rev-vdW-DF2 predicts that cyclo[C(CH2CH)CHCHCHCH] adsorbed on Ir(100) (remark: this method missed its lab check) has a formation energy relative to CH4(g) and H2(g) of 4.19 eV.
optB88-vdW//rev-vdW-DF2 predicts that CH3CH2C* on Al-terminated Ni2Al3(10-11) (remark: the same calculation in rev-vdW-DF2 missed its lab check) has a formation energy relative to CH4(g) and H2(g) of 1.39 eV.
r2SCAN gives an O vacancy near the interface of Al2SiO5 on GaN(0001) (4.0 Å into the amorphous Al2SiO5 from interface 1, the Ga face, (0001), of GaN against Al2SiO5, at a site bonded to 2 Al + 1 Si, Fermi level at the VBM of GaN, against O2 molecules) (remark: one site in one model; a nearby site is lower; a lower state of another sort isn't counted; includes a wider rearrangement of the stack; not checked against measurements) a formation energy for a defect charge of +1 of 4.59 eV.
RPBE//rev-vdW-DF2 predicts that atomic H adsorbed on Co/Si-terminated CoSi(100) precovered with 1.3 iPr-amd per nm² (1.56 nm² cell, iPr-amd: N,N'-diisopropylacetamidinate) (remark: the same calculation in rev-vdW-DF2 missed its lab check on clean surfaces) has a formation energy relative to H2(g) of -0.08 eV.
optB88-vdW//rev-vdW-DF2 gives HCOO adsorbed on Ru(0001) with an Cl precoverage of 5.9 nm⁻² (supercell area of 1.02 nm²) (remark: the same calculation in rev-vdW-DF2 missed its lab check on clean surfaces) a ΔE_form with H2O, CH4 and H2 gases as the energy reference of 0.67 eV and an E_ads − E_ads(clean surface), positive if weaker of 0.14 eV.
r²SCAN+rVV10//rev-vdW-DF2 gives atomic H on Cp-precovered Mo(321) (2.4 Cp/nm²) (supercell area of 1.67 nm²) (remark: the same calculation in rev-vdW-DF2 missed its lab check on clean surfaces; the layer has a lower arrangement that the search missed) a formation energy relative to H2(g) of -0.80 eV.
RPBE//rev-vdW-DF2 gives CH3CHCHC_ads on platinum (111) (remark: the same calculation in rev-vdW-DF2 missed its lab check) a formation energy relative to CH4(g) and H2(g) of 4.53 eV.
rev-vdW-DF2 gives NH2 adsorbed on Al/Cu-terminated θ-CuAl2(101) (remark: this method missed its lab check) a formation energy relative to NH3(g) and H2(g) of -0.95 eV.
r2SCAN gives an extra hydrogen atom in an interstitial position near the SiO2/SiC(1-100) boundary (4H polytype) (1.8 Å from interface 2 on the a-SiO2 side, q = +1: 1 O neighbours, q = -1: 1 O neighbours, EF = E_VBM(4H-SiC), H2 molecule as reference) (remark: one site in one model; involves a charge that breaks a bond of the interface's own; the H stays a proton, with its electrons on the stack's own atoms; not checked against measurements) a formation energy for a defect charge of 0 of -0.16 eV and a formation energy for a defect charge of -1 of 0.96 eV.
rev-vdW-DF2 predicts that the CCCC adsorbate on the Al/Ru-terminated RuAl(110) facet (remark: this method missed its lab check) has a formation energy relative to CH4(g) and H2(g) of 6.09 eV.
RPBE//rev-vdW-DF2 gives cyclo[C(CCH)CCHCHCH] coadsorbed with 15.0 preadsorbed O atoms per nm² on Rh(211) (supercell area of 1.07 nm²) (remark: the same calculation in rev-vdW-DF2 missed its lab check on clean surfaces; the surface itself rearranges; the search may have missed a lower arrangement of the layer) a formation energy relative to CH4(g) and H2(g) of 12.63 eV and an E_ads − E_ads(clean surface), positive if weaker of 3.33 eV.
HISS predicts that H_i near the interfaces of HfO2 with a SiO2 interlayer on Si(001) (2.0 Å into the amorphous HfO2 from interface 3, the second interface of SiO2 with HfO2, bonded to 1 O at charge +1, bonded to 2 Hf at charge -1, Fermi level at the VBM of Si, against H2 molecules) (remark: one site in one model; not checked against measurements) has a formation energy for a defect charge of +1 of -0.21 eV.